[r²SCAN] hafnium zirconium titanium nitride Hf₂ZrTiN₄ [C2/m], (010) surface, film 6.3 angstroms in thickness: mean distance to the nearest neighbour = 2.076 Å, distance between the film's outermost nuclei = 4.950 Å, shortest distance between two atoms = 2.000 Å